In3GaP2As2 (space group Pm) / PET-OMAD-S (machine-learned potential) / G_VRH: 29.15 GPa / VRH-averaged elastic modulus E: 75.37 GPa / E_mix (ref. In2PAs and Ga2PAs, both Pmn21): 17.91 meV per atom / Poisson's ratio (Hill): 0.293 / HV (empirical estimate): 4.401 GPa / aggregate compressional wave velocity VP: 4.405 km s⁻¹
monoclinic Al3In2As2Sb3 (space group Cm), neutral aluminum-on-indium antisite (Al_In) (next to 1 As and 3 Sb), 30-atom supercell, referenced to the pure elements / r2SCAN+D3(BJ) (remark: doubtful: it includes the strain energy of another functional's geometry) / defect formation energy: -0.11 eV